First-principles data

HfZnF6 in C2/m, No. 12 by r2SCAN, of the electrons alone, at long wavelengths -> refractive index 1.461, birefringence 0.004
SrBi2S4 in R-3m by r2SCAN, of the electrons alone, at long wavelengths -> refractive index 2.816, birefringence 0.664
theta-Al2O3 in C2/m by r2SCAN, of the electrons alone, at long wavelengths -> refractive index 1.724, birefringence 0.010; vs experiment: Al2O3 (corundum, R-3c): refractive index 1.77 (298 K); Al2O3 (phase not stated): size of the birefringence 0.008
ZrCs2SCl4 in P4/mmm, No. 123 by r2SCAN, of the electrons alone, at long wavelengths -> refractive index 1.796, birefringence 0.436
YAgS2 in I41md by r2SCAN, of the electrons alone, at long wavelengths -> refractive index 2.616, birefringence 0.127
Bi2KSbO6 in R3, No. 146 by r2SCAN, of the electrons alone, at long wavelengths -> refractive index 2.113, birefringence 0.077
LiScBr4 in P2/c by r2SCAN, of the electrons alone -> refractive index 1.932, birefringence 0.079
Hf5Ba5Ge2S19 in P21, No. 4 by r2SCAN, of the electrons alone, at long wavelengths -> refractive index 2.723, birefringence 0.041
Ni3Cs2Se4 in Fmmm, No. 69 by r2SCAN, of the electrons alone, at long wavelengths -> refractive index 2.604, birefringence 0.709
Tl2Se3Cl2 in C2 by r2SCAN, of the electrons alone, at long wavelengths -> refractive index 2.481, birefringence 0.331
Pb2CaRaF8 in P4/mmm, No. 123 by r2SCAN, of the electrons alone, at long wavelengths -> refractive index 1.653, birefringence 0.029
Hf2NaN3 in Immm, No. 71 by r2SCAN, of the electrons alone, at long wavelengths -> refractive index 2.852, birefringence 0.353